Calculated properties

## hexagonal In2Ta3Se6 (space group P-6m2)
rev-vdW-DF2 results
ΔH_f: -0.70 eV/atom